PBEsol gives PtMn7 [P-6m2, hexagonal] (on the lattice of PtNi7) a mean nearest-neighbour (NN) spacing of 2.433 Å and a mean Mn-site bond distance (CN = 12) of 2.501 Å.
r2SCAN gives CaB2S4 [Cccm, orthorhombic] a length of lattice vector a of 5.177 Å, a unit cell dimension b of 9.857 Å, a c lattice constant of 9.884 Å, a ρ of 2.502 g/cm³ and a mean nearest-neighbour (NN) spacing of 2.073 Å.
PBEsol+DMFT predicts that Mn2Fe5Co [P3m1] has a max. long-lived d moment (PM state) of 0.498 μB, a maximum equal-time d-shell moment of 2.083 μB and a quasiparticle mass renormalisation of 1.547.
r2SCAN+rVV10 predicts that NiTa2H12 [P-1] has a formation enthalpy of 0.13 eV per atom.
r2SCAN gives Ba3Cu2P4 [C2/m, monoclinic] an average volume per atom of 23.2 Å^3/atom.
DD-RSH-CAM predicts that C7H10O5 [P2_1, monoclinic] (at 1 GPa) has a calculated Eg (direct) of 9.595 eV.
PET-OMAD-S+D3(BJ) (machine-learned potential) predicts that C4H10 [P21/c] (at 2 GPa) has an average volume per atom of 6.3 Å^3/atom.
PBEsol gives Y3PdIn5 [P-62m, hexagonal] (+1.5% uniaxial strain along [1-100]) a density of states N(E) averaged over approximately EF ± 0.2 eV of 0.321 states/eV per atom, a strain energy per atom of 1.644 meV atom⁻¹ and a uniaxial stress σ (positive in tension) of 1.489 GPa.
r2SCAN gives BaPrAlO4 [I4mm] (remark: doubtful: the cell isn't fully relaxed) a formation enthalpy of -3.37 eV per atom.
r2SCAN gives MnFe4Pt4Ni [P4mm, tetragonal] a density of states N(E) averaged over approximately EF ± 0.2 eV of 0.576 states/eV per atom, a DOS spin polarization near EF of -49.12 % and a largest on-site spin moment of 3.744 μB.
PBEsol predicts that Co3Al2 [R-3m, rhombohedral] has a magnetic moment of 0.51 Bohr magnetons per atom.
HISS gives ordered Mg0.25Zn0.75Se [P-43m, cubic] (on the lattice of MgZn3Po4) a calculated band-gap energy of 1.69 eV.